With HSE12s, we obtain for a (100)-oriented Rh₂LaSi₂N surface [I4/mmm] (6.0 Å film) a work function of 3.85 eV.
Calculations on a (110) surface slab of AuSc (about 14 Å thick, with Li for the outermost Sc) with hybrid DFT (HSE06) yield a work function of 3.49 eV.
With HSEsol, we obtain for a V_Ti[0] center in a sheet of Sn₂Ti₂ZrSe₁₀ (30-atom cell) (remark: doubtful: the run may have ended in a false, metastable or unconverged electronic or spin state) a work function of 6.17 eV.
With hybrid DFT (HSE06), we obtain for a (001) surface slab of Sc₃GeS₂ (about 11 Å thick ({110} on the underlying cubic axes), with Y for the outermost Sc) a work function of 2.09 eV.
Calculations on a (11-20) film of ScAuIn (about 9 Å thick, with Mg for the outermost In) with hybrid DFT (HSE06) yield a work function of 4.17 eV.
With hybrid DFT (HSE06), we obtain for a (112̄0)-oriented MoCrCN surface [P3m1] (4.2 Å film) a work function of 4.21 eV.
With HISS, we obtain for a (110)-oriented full-Heusler Ru₂TiSi surface (6.3 Å film) a work function of 4.37 eV.
With DFT-PBEsol, we obtain for a (112̄0)-oriented Ga₂Ru₃V₃ surface [R3m] (4.2 Å film) a work function of 4.58 eV.
With DFT (r2SCAN), we obtain for a (001)-oriented NiYGeSi surface [Cmcm] (8.0 Å film) a work function of 4.17 eV.
Calculations on Br substituting for Se (site 1 of 6) in a sheet of WMo4S4Se6 (1 in 12) with hybrid DFT (HSE06) (remark: doubtful) yield a work function of 4.39 eV.
Calculations on a (101̄1)-oriented Co₅Ru₂ surface [R3̄m] (11.0 Å film) with AM05 yield a work function of 4.30 eV.
Calculations on a (100) film of Ti3PdAl2 (about 10 Å thick ({110} on the underlying tetragonal axes)) with DFT-PBEsol yield a work function of 4.12 eV.
With DFT-PBEsol, we obtain for a (100) surface slab of CoRh₂W (about 8 Å thick ({0001} on the underlying hexagonal axes), with Mo for the outermost Co) a work function of 5.29 eV.
With hybrid DFT (HSE06), we obtain for a (100)-oriented Al₅Cu₃Co surface [I4̄m2] (8.0 Å film) (remark: doubtful) a work function of 4.15 eV.
Calculations on a (100)-oriented PtPd₂Ge₂ surface [Cmc2₁] (5.7 Å film) with DFT-PBEsol yield a work function of 4.83 eV.
With DFT (r2SCAN), we obtain for a (001) film of Mg5In2Sn2 (about 12 Å thick (on the ordered crystal's own axes)) a work function of 3.71 eV.